Simulation summary

When Sr2TiSnO6 (I4/m) is calculated with r²SCANh (remark: doubtful: it includes the strain energy of another functional's geometry), the mixing energy relative to SrTiO3 and SrSnO3 in the I4/mcm structure is 3.557 meV atom⁻¹.